Simulation summary

Calculations on a Si dangling bond bonded to two Si atoms and one Ge atom near the SiO2/strained Si0.5Ge0.5(001) interface, Si0.5Ge0.5 at the in-plane lattice constant of Si (0.8 Å into the Si0.5Ge0.5 from interface 2, total charge +1, reaction: Si-H + H in a bond of the channel → bare Si + H2) with r2SCAN (remark: one path at one site in one model; the same calculation in HSE06 missed its lab check) yield a saddle-point energy referenced to the lone neutral dangling bond, a free H2 molecule and a hole at the Si0.5Ge0.5 VBM of 1.13 eV and an energy of the reaction end point, taking the isolated charge-neutral dangling bond plus H2(g) plus a hole at the Si0.5Ge0.5 VBM as zero of 0.71 eV.